Simulation summary

compound, symmetry, theory, result
SrIrRhB2, No. 119, GGA-PBEsol, wavenumber of the lowest-lying optical phonon at the Brillouin zone centre (negative if imaginary) 98.30 cm⁻¹
BeCdGeO4, I-4, HSE, harmonic mean of the directional hole effective masses 1.734 m_0